First-principles data

An O atom (bonded to 2 In and 1 Zn; 2.77 Å from the defect) at interstitial H (charge +1; as a hydroxyl; nearest metals In at 2.5 Å, Zn at 2.5 Å, In at 2.7 Å, In at 2.7 Å and Zn at 2.7 Å) in amorphous In-Ga-Zn oxide (In:Ga:Zn = 1:1:2) was studied in DFT-r2SCAN (remark: not checked against measurements; a learned potential made the glass; without the cell's charged background, about 0.2 eV higher per unit of positive charge; with the core hole its sign may differ), where its initial-state O 1s binding energy relative to the average for oxygen in the defect-free film equals -0.22 eV and its initial-state O 1s core-level binding energy shift relative to the same atom in the defect-free structure equals 0.18 eV.